Calculated properties

zinc-blende gallium(III) nitride [F4̄3m], neutral vacant gallium site, 32-atom cell; DFT-PBE; mean outward NN displacement Δr around the defect 0.201 Å; maximum atomic displacement in the host lattice 0.201 Å